Computed values

- FePtSi2 (space group Pmn2_1, No. 31): DFT (PBEsol) density ρ 9.74 g cm⁻³, DOS at EF 0.26 per eV per atom
- Co2MnSiO6 (space group P-1, No. 2): r2SCAN+U density ρ 4.91 g cm⁻³, formation energy with respect to competing phases 42 meV atom⁻¹
- Co5Ni3 (space group Pm-3m): DFT (r2SCAN) density ρ 9.16 g cm⁻³, formation energy with respect to competing phases 36 meV atom⁻¹, cohesive energy (E_coh) 4.69 eV/atom, DOS at EF 0.97 per eV per atom
- LaYHfSe5 (space group P21/c): r2SCAN+rVV10 density ρ 6.93 g cm⁻³, formation energy with respect to competing phases 138 meV atom⁻¹, cohesive energy (E_coh) 5.47 eV/atom
- NiSbO(PO4) (space group C2/c, No. 15): r2SCAN+U+rVV10 density ρ 5.16 g cm⁻³, formation energy with respect to competing phases 3 meV atom⁻¹
- Y3WN5 (space group P4/nmm): DFT (r2SCAN) density ρ 6.23 g cm⁻³, formation energy with respect to competing phases 40 meV atom⁻¹, cohesive energy (E_coh) 6.43 eV/atom
- Ga3VO6 (space group C2/c, No. 15): r2SCAN+U density ρ 5.53 g cm⁻³, formation energy with respect to competing phases 8 meV atom⁻¹
- TiVO3 (space group Pnma, No. 62): r2SCAN+U density ρ 4.85 g cm⁻³, formation energy with respect to competing phases 145 meV atom⁻¹, DOS at EF 0.23 per eV per atom
- La3O4F (space group R-3m): DFT (r2SCAN) density ρ 5.25 g cm⁻³, formation energy with respect to competing phases 161 meV atom⁻¹, cohesive energy (E_coh) 6.70 eV/atom
- Pb3Sb2 (space group R-3m, No. 166), spin polarization neglected: r2SCAN+rVV10 density ρ 8.85 g cm⁻³, cohesive energy (E_coh) 3.02 eV/atom, DOS at EF 0.188 per eV per atom
- RbRaAs (space group P63/mmc): DFT (r2SCAN) density ρ 5.74 g cm⁻³, formation energy with respect to competing phases 14 meV atom⁻¹, cohesive energy (E_coh) 2.56 eV/atom
- Al2SiO5 (space group C2/c, No. 15): SCAN density ρ 4.01 g cm⁻³ [experiment: Al2SiO5 (andalusite, Pnnm): density = 3.2 g/cm³]